Calculated properties

When a neutral W vacancy in WTaS3Se (P3m1) (24-atom cell, from the pure elements) is calculated with PET-MAD-S 1.6 (machine-learned potential) (remark: doubtful: it includes the strain energy of another functional's geometry), the formation energy E_f is 4.66 eV.
We ran GGA-PBE on B2 IrAl (Pm-3m) (remark: doubtful) and found that its electronic DOS in a window of about ±0.4 eV centered on the Fermi energy is 0.268 states/eV per atom.
We ran DFT-LDA on SnSiO4(100) (Pmn2_1) (5.9 Å thick) and found that its ionisation energy is 7.60 eV.
We ran PET-OMat-S (machine-learned potential) on Ca3AgAu2PSb2 (Pm) and found that its mean atomic volume is 23.3 Å³/atom.
We ran PET-OMat-S (machine-learned potential) on Y2Sc3Al2InN8 (Pmm2) and found that its ω_max(Γ) of the simulation cell is 688.6 cm^-1.
When wurtzite GaAs(10-10) (P6_3mc) (13.7 Å thick) is calculated with DFT-LDA, the average distance from each atom to its closest neighbor is 2.413 angstrom, the geometric slab thickness excluding atomic radii is 11.97 angstrom and the minimum nearest-neighbour distance is 2.352 angstrom.
We ran GGA-PBE on Mn3FeRu2As3 (Amm2) and found that its formation energy is -0.17 eV per atom.
We ran DFT-LDA on Y4HfZrSi2O14 (Cm) and found that its CBM effective mass is 0.49 m_e.
We ran PW91 on the (11-20) surface of CuPt-ordered InGaSb2 (R3m) (11.4 Å film) and found that its ionisation energy is 4.58 eV.
We ran HSE on Al3P2As(11-20) (P3m1) (5.9 Å thick) and found that its E_vac − E_CBM is 4.98 eV.
When Si3GeO8 (C2) is calculated with HSE06@PBE, the calculated maximum bandgap in the neighbourhood of the Fermi energy is 6.831 eV and the calculated electronic gap between occupied and empty levels is 6.831 eV.
When Si_As in In4Sb3As (P-43m) (1 of 4 replaced) is calculated with GGA-PBE, the calculated electronic gap between occupied and empty levels is 0.000 eV.
We ran r²SCAN on As_P (site 7 of 8) in YTh3P8 (Pm) (1 of 16 replaced) and found that its electronic DOS in a window of about ±0.4 eV centered on the Fermi energy is 0.368 states/eV per atom.
We ran GGA-PBE on a (001) film of TiSi2 (about 8 Å thick, with Zr for the outermost Ti) and found that its vacuum work function is 3.41 eV.
We ran r²SCAN+D3(BJ) on Hf substituting for Ge (next to 6 S) in GeSSe (P-3m1) (1 in 8) and found that its lattice parameter along the a axis is 3.534 angstrom, its c-axis length is 12.05 angstrom, its average nearest-neighbor distance at the 6-coordinate dopant site is 2.534 angstrom and its ΔV_atom/V_atom is 2.001 %.
When SnGeBi4Te8 (C2/m) is calculated with rev-vdW-DF2, the calculated E_gap is 0.40 eV.
We ran HSE on InGa3AlP5(11-20) (R3m) (3.9 Å thick) and found that its ionisation energy is 6.14 eV.
We ran GGA-PBE on Se substituting for S in Pb2TeS (R-3m) (under -1.5% of biaxial strain in the (0001) plane ({111} on the underlying cubic axes), 25% Se) and found that its lattice parameter along the a axis is 4.371 angstrom, its c-axis length is 22.32 angstrom, its average nearest-neighbor distance at the 6-coordinate dopant site is 3.071 angstrom and its ΔV_atom/V_atom is 0.877 %.
When MgZnGa3AlO8 (R3m) is calculated with GGA-PBEsol, the formation energy is -2.28 eV per atom.
We ran MACE-MPA-0 (machine-learned potential) on W3Mo (Cmmm) and found that its mean atomic volume is 15.9 Å³/atom.
When cuprite Cu2O is calculated with HSE, the calculated maximum bandgap in the neighbourhood of the Fermi energy is 2.034 eV and the calculated electronic gap between occupied and empty levels is 2.034 eV. Experimentally, Cu2O (Pn-3m) has a band gap of 2.0 eV (cuprite).
We ran revTPSS on alpha-cristobalite SiO2(100) (P4_12_12) (10.1 Å thick) (remark: doubtful: it includes the strain energy of another functional's geometry) and found that its surface formation energy is 2.01 J m⁻². Experiment gives SiO2 (phase not stated) a mean surface energy of 0.307 J/m² (silica).
We ran MACE-MPA-0 (machine-learned potential) on Na2SO4-V(010) (7.1 Å thick) and found that its surface formation energy is 0.50 J m⁻².
When Cd substituting for Mg in MgCuZn (Imma) (12.5% Cd) is calculated with GGA-PBEsol, the lattice parameter along the a axis is 5.000 angstrom, the b-axis lattice constant is 5.044 angstrom, the c-axis length is 7.003 angstrom, the average nearest-neighbor distance at the 16-coordinate dopant site is 2.967 angstrom and the ΔV_atom/V_atom is -0.079 %.
We ran GGA-PBEsol on In4GaAlN6 (Cm) (remark: without LO-TO splitting) and found that its highest-frequency Γ mode without LO–TO splitting is 661 cm^-1.
We ran GGA-PBEsol on VGeO4(100) (Cmmm) (12.7 Å thick) and found that its vacuum work function is 6.25 eV.
When the (100) surface of Zr2SiGe (Pmn21) (9.6 Å film) is calculated with r²SCAN+D3(BJ), the calculated E_gap is 0.00 eV.
When a sheet of InSbTe3 (R3m) (3 layers) is calculated with optB88-vdW (remark: doubtful), the vacuum work function is 4.73 eV.
When neutral V_Ti (site 2 of 2) in HfZrTi2O8 (P2) (supercell size: 24 atoms) is calculated with r²SCAN, the total magnetic moment per cell is 4 Bohr magnetons and the largest on-site spin moment is 0.585 Bohr magnetons.
We ran rev-vdW-DF2 on an isolated sheet of Sb2SeTe2 (R3m) (3-layer-thick film) (remark: doubtful) and found that its E_vac − E_CBM is 4.40 eV.
When 2H-GaS is calculated with HSE06@PBE, the calculated E_gap is 2.23 eV. As measured, it has a band gap of 2.5 eV.
When the (001) surface of W2Re (Fmmm) (19.8 Å film) is calculated with DFT-LDA, the average distance from each atom to its closest neighbor is 2.657 angstrom, the geometric slab thickness excluding atomic radii is 17.45 angstrom and the minimum nearest-neighbour distance is 2.619 angstrom.